Calculated properties

* surface site with coordination number 5 on α-AlF3(01-12), ligand transfer F* + Al(CH3)3 → CH3* + AlF(CH3)2, which hands CH3 to a top Al atom (originally bonded to 5 F; already with 1 CH3 in place of as many F), cell area 1.92 nm²: r2SCAN+rVV10 C-Al distance at the transition state (a bond that the reaction forms) 2.15 Å, Al-F distance at the transition state (a bond that the reaction forms) 2.24 Å, Al-C distance at the transition state (a bond that the reaction breaks) 2.16 Å, F-Al distance at the transition state (a bond that the reaction breaks) 2.15 Å, lower bound on the transition state's imaginary frequency 122 cm-1